The (100) surface of Sc$_2$La$_2$Sb$_2$P [No. 139] (7.2-Å-thick slab) was studied in DFT-HSE06, where its density of states within about 0.2 eV of the Fermi level equals 0.852 states/eV per atom.
Within DFT-PBEsol, the (100) surface of Ag$_5$Se$_2$S [No. 44] (4.4-Å-thick slab) (remark: doubtful) is found to have a density of states within about 0.2 eV of the Fermi level of 0.322 states/eV per atom.
The (10-10) surface of Sn$_2$PdCo [No. 164] (6.8-Å-thick slab) was studied in DFT-PBEsol, where its density of states within about 0.2 eV of the Fermi level equals 0.663 states/eV per atom.
The (101) surface of cupric sulfate [No. 112] (7.9-Å-thick slab) was studied in DFT-PBEsol (remark: doubtful: the run may have ended in a false, metastable or unconverged electronic or spin state), where its density of states within about 0.2 eV of the Fermi level equals 0.423 states/eV per atom and its spin polarisation near the Fermi level equals -3.24 %.